Relaxed structures from a DFT study of the aqueous equilibrium [Ti(H2O)6]³⁺ + NH2OH ⇌ [Ti(NH2OH)(H2O)5]³⁺ + H2O; ligand, in any protonation state: hydroxylamine

They can include metastable forms and fragments. Learned potentials proposed many of the starting structures.

A dissolved species (13 H, 1 N, 6 O and 1 Ti atoms, charge +3, doublet), relaxed in B3LYP-D4 in a continuum of water:
21
pbc="F F F"
Ti 0.263 0.2 -0.121
N -2.721 0.194 0.027
O -1.544 0.801 -0.344
H -3.298 -0.008 -0.806
H -3.261 0.814 0.653
O 1.053 1.855 -1.058
O 2.166 -0.65 0.241
O -0.595 -1.481 0.836
O 0.581 1.132 1.714
O 0.376 -0.857 -1.908
H 0.863 -0.537 -2.686
H 0.61 0.645 2.555
H 1.276 1.927 -2.001
H 2.536 -0.687 1.139
H -0.485 -1.615 1.793
H -2.532 -0.699 0.523
H -0.553 -2.361 0.423
H 2.459 -1.451 -0.225
H 1.14 1.92 1.816
H 1.302 2.687 -0.622
H 0.365 -1.828 -1.95

A dissolved species (15 H, 1 N, 7 O and 1 Ti atoms, charge +3, doublet), relaxed in B3LYP-D4 in a continuum of water:
24
pbc="F F F"
Ti -0.212 -0.153 -0.022
N 0.987 1.938 1.702
O -0.141 1.189 1.432
H 1.829 1.332 1.708
H 0.887 2.393 2.622
O -1.698 -0.393 -1.585
O 1.852 -0.386 0.661
O 0.364 1.508 -1.24
O -0.523 -1.998 0.897
O 0.812 -1.257 -1.595
O -2.254 0.078 0.886
H 1.121 2.672 0.986
H -2.126 -1.259 -1.695
H -1.492 -0.073 -2.479
H 2.592 -0.245 0.046
H 2.067 -1.19 1.165
H -0.32 2.115 -1.568
H 0.973 1.356 -1.982
H 0.128 -2.718 0.889
H -1.405 -2.393 0.992
H 0.28 -1.704 -2.274
H 1.52 -1.876 -1.349
H -2.296 0.772 1.565
H -2.944 0.294 0.238

A dissolved species (13 H, 1 N, 6 O and 1 Ti atoms, charge +3, doublet), relaxed in B3LYP-D4 in a continuum of water:
21
pbc="F F F"
Ti -0.192 -0.244 0.155
N 1.992 1.677 0.835
O 1.124 0.675 1.203
H 2.957 1.429 1.11
H 1.965 1.825 -0.192
O -0.933 -1.275 1.78
O 0.599 0.836 -1.484
O -1.569 -1.128 -1.187
O 0.984 -1.894 -0.313
O -1.687 1.183 0.397
H 1.739 2.562 1.304
H -1.702 -1.011 2.312
H -0.682 -2.178 2.038
H 0.062 1.512 -1.933
H 1.111 0.379 -2.174
H -2.288 -0.608 -1.585
H -1.279 -1.774 -1.854
H 1.359 -2.045 -1.197
H 0.855 -2.764 0.101
H -1.977 1.775 -0.317
H -2.439 1.069 1.003

A dissolved species (13 H, 1 N, 6 O and 1 Ti atoms, charge +3, doublet), relaxed in B3LYP-D4 in a continuum of water:
21
pbc="F F F"
Ti 0.133 -0.176 -0.289
N -0.078 2.489 1.019
O 0.336 1.711 -0.037
H -0.983 2.942 0.807
H -0.19 1.917 1.877
O -0.156 -2.279 -0.266
O -1.933 0.01 -0.612
O -0.216 -0.304 1.776
O 2.17 -0.588 -0.028
O 0.442 -0.249 -2.317
H 0.619 3.229 1.203
H -0.67 -2.694 0.447
H -0.398 -2.734 -1.09
H -2.314 -0.019 -1.506
H -2.581 -0.395 -0.012
H -1.079 -0.571 2.139
H 0.466 -0.628 2.389
H 2.847 -0.221 -0.621
H 2.572 -0.667 0.854
H -0.265 -0.284 -2.983
H 1.277 -0.49 -2.752

A dissolved species with 12 outer waters (37 H, 1 N, 18 O and 1 Ti atoms, charge +3, doublet), relaxed in B3LYP-D4 in a continuum of water:
57
pbc="F F F"
Ti 0.455 0.444 0.015
N -2.186 1.551 0.91
O -0.968 1.784 0.291
H -2.295 0.535 1.09
H -2.956 1.892 0.281
O 1.729 1.931 -0.604
O 1.844 -1.082 -0.335
O -0.929 -0.951 0.686
O 1.294 0.661 1.895
O -0.039 0.145 -1.995
H 0.323 0.804 -2.635
H 1.452 -0.095 2.523
H 1.711 2.307 -1.514
H 2.54 -1.379 0.325
H -0.8 -1.544 1.47
H -2.23 2.053 1.81
H -1.524 -1.439 0.033
H 2.172 -1.263 -1.229
H 2.077 1.267 1.941
H 2.48 2.253 -0.047
H -0.037 -0.777 -2.392
O 3.427 2.261 1.42
H 3.705 3.061 1.889
H 4.204 1.638 1.424
O 0.859 2.459 -3.087
H 1.151 2.809 -3.941
H 0.085 3.003 -2.8
O -4.501 -3.77 -0.351
H -4.736 -3.702 0.588
H -4.294 -4.709 -0.483
O 1.745 -1.465 3.444
H 0.909 -1.981 3.339
H 1.9 -1.37 4.396
O -0.622 -2.641 2.791
H -0.588 -3.572 2.516
H -1.344 -2.593 3.439
O -3.767 2.537 -1.157
H -4.599 3.033 -1.153
H -3.075 3.142 -1.507
O -0.319 -2.34 -2.826
H 0.369 -2.943 -2.503
H -1.091 -2.477 -2.225
O -2.44 -2.118 -1.105
H -2.827 -1.329 -1.56
H -3.186 -2.704 -0.83
O 3.597 -1.795 1.493
H 3.961 -2.691 1.423
H 3.019 -1.792 2.296
O -1.267 3.616 -1.77
H -1.092 4.527 -1.487
H -1.068 3.055 -0.984
O 5.336 0.364 1.452
H 5.859 0.304 0.638
H 4.777 -0.449 1.46
O -2.909 0.202 -2.435
H -3.342 0.973 -2.01
H -1.952 0.364 -2.315

A dissolved species with 12 outer waters (37 H, 1 N, 18 O and 1 Ti atoms, charge +3, doublet), relaxed in B3LYP-D4 in a continuum of water:
57
pbc="F F F"
Ti -0.659 0.601 -0.21
N -3.268 1.714 0.823
O -2.275 1.684 -0.133
H -4.107 2.174 0.438
H -2.923 2.256 1.651
O 0.447 2.322 -0.62
O 1.044 -0.572 -0.121
O -1.769 -1.145 0.154
O -0.325 0.766 1.916
O -0.809 0.209 -2.256
H 0.018 0.321 -2.803
H -0.614 -0.062 2.384
H 1.307 2.268 -1.114
H 1.927 -0.177 0.118
H -1.651 -1.548 1.05
H -3.533 0.761 1.125
H -1.692 -1.836 -0.552
H 1.21 -1.227 -0.865
H -0.799 1.525 2.348
H 0.555 2.992 0.105
H -1.12 -0.715 -2.431
O -3.434 -1.482 4.404
H -4.276 -1.63 3.945
H -3.537 -0.614 4.828
O 3.676 -3.756 -2.124
H 3.608 -4.553 -2.673
H 3.867 -4.09 -1.233
O -1.297 -2.454 -2.127
H -0.331 -2.612 -2.213
H -1.763 -3.108 -2.7
O 2.82 1.933 -1.815
H 3.409 2.666 -2.05
H 3.225 1.481 -1.034
O 2.169 1.896 2.513
H 2.455 1.807 3.436
H 1.344 1.366 2.433
O -1.275 -1.604 2.763
H -0.68 -2.287 3.108
H -2.057 -1.579 3.372
O -1.613 3.003 2.669
H -0.879 3.56 2.312
H -1.746 3.279 3.588
O 3.389 0.595 0.471
H 3.123 1.092 1.286
H 4.149 0.045 0.713
O 1.44 -2.166 -2.188
H 2.241 -2.744 -2.182
H 1.608 -1.444 -2.832
O 0.674 3.97 1.507
H 1.347 3.426 1.981
H 1.042 4.864 1.435
O -2.597 -4.271 -3.728
H -2.969 -3.869 -4.529
H -3.352 -4.707 -3.302
O 1.534 0.266 -3.541
H 2.1 0.892 -3.026
H 1.626 0.514 -4.473

A dissolved species with 12 outer waters (39 H, 1 N, 19 O and 1 Ti atoms, charge +3, doublet), relaxed in B3LYP-D4 in a continuum of water:
60
pbc="F F F"
Ti -0.541 0.046 0.356
N 0.776 2.35 1.732
O -0.34 1.527 1.768
H 1.603 1.776 1.477
H 0.919 2.781 2.679
O -2.086 -0.38 -1.18
O 1.535 -0.1 1.007
O 0.076 1.542 -0.995
O -1.028 -1.473 1.674
O 0.298 -1.414 -0.898
O -2.562 0.803 0.994
H 0.654 3.087 1.022
H -1.84 -0.94 -1.951
H -2.37 0.473 -1.58
H 2.262 -0.366 0.387
H 1.733 -0.482 1.898
H -0.659 1.89 -1.558
H 0.838 1.326 -1.599
H -0.412 -2.208 1.932
H -1.966 -1.726 1.834
H -0.074 -1.694 -1.768
H 0.964 -2.1 -0.608
H -2.464 1.387 1.763
H -3.162 0.073 1.271
O 0.901 -3.211 2.361
H 1.35 -2.554 2.947
H 0.746 -4.001 2.9
O 2.11 -3.195 -0.141
H 1.844 -3.261 0.804
H 2.829 -2.536 -0.184
O -3.74 -1.563 1.827
H -4.237 -2.106 1.194
H -4.226 -1.633 2.664
O -2.166 2.103 -2.397
H -2.707 2.889 -2.226
H -1.994 2.089 -3.368
O 3.44 -0.74 -0.793
H 4.306 -0.335 -0.638
H 3.041 -0.239 -1.544
O 2.078 0.819 -2.646
H 1.569 0.478 -3.425
H 2.612 1.552 -2.987
O -1.451 1.9 -5.052
H -1.108 2.73 -5.421
H -2.164 1.635 -5.655
O -0.169 0.576 4.344
H -0.971 0.199 4.734
H -0.404 0.827 3.416
O 0.46 -0.053 -4.678
H 0.872 -0.304 -5.518
H -0.186 0.663 -4.896
O -0.965 -1.825 -3.212
H -1.153 -2.679 -3.63
H -0.464 -1.275 -3.867
O 1.019 3.098 4.436
H 0.449 3.823 4.736
H 0.542 2.276 4.685
O 1.892 -1.01 3.551
H 1.18 -0.476 3.985
H 2.71 -0.836 4.039

A dissolved species with 12 outer waters (39 H, 1 N, 19 O and 1 Ti atoms, charge +3, doublet), relaxed in B3LYP-D4 in a continuum of water:
60
pbc="F F F"
Ti -0.042 0.469 0.729
N 1.402 2.637 2.136
O 0.187 1.981 2.018
H 2.172 1.947 2.046
H 1.45 3.12 3.068
O -1.623 0.372 -0.804
O 2.052 0.205 1.226
O 0.709 1.897 -0.653
O -0.358 -1.043 2.177
O 0.545 -1.101 -0.552
O -2.1 0.988 1.706
H 1.509 3.335 1.384
H -2.247 -0.4 -0.744
H -1.279 0.348 -1.732
H 2.67 0.192 0.446
H 2.228 -0.628 1.724
H 0.144 2.69 -0.864
H 1.142 1.597 -1.491
H 0.365 -1.7 2.296
H -1.234 -1.488 2.237
H -0.059 -1.618 -1.151
H 1.346 -1.661 -0.416
H -1.93 1.416 2.561
H -2.581 1.662 1.169
O -3.228 -1.813 -0.65
H -3.284 -1.89 0.334
H -4.139 -1.716 -0.966
O -0.673 -0.081 -3.35
H -1.19 0.139 -4.139
H -0.819 -1.042 -3.178
O 2.839 -2.586 -0.318
H 2.961 -3.283 -0.98
H 3.355 -1.807 -0.629
O 1.413 3.805 4.683
H 0.642 4.373 4.843
H 2.177 4.372 4.872
O -0.156 -5.056 -2.582
H -0.27 -5.647 -1.82
H -0.591 -5.519 -3.316
O 2.044 -2.321 2.28
H 2.408 -2.669 1.435
H 2.56 -2.719 2.997
O -1.042 -2.493 -2.189
H -0.781 -3.437 -2.318
H -1.892 -2.478 -1.698
O -3.068 2.625 -0.265
H -3.991 2.727 -0.541
H -2.726 1.823 -0.723
O 3.61 -0.039 -0.965
H 3.057 0.265 -1.723
H 4.466 0.407 -1.052
O -3.014 -1.601 2.047
H -2.998 -0.618 2.041
H -3.622 -1.864 2.756
O -0.836 4.06 -1.008
H -0.906 4.387 -1.917
H -1.727 3.697 -0.794
O 1.838 0.864 -2.889
H 2.126 1.46 -3.597
H 0.988 0.461 -3.195
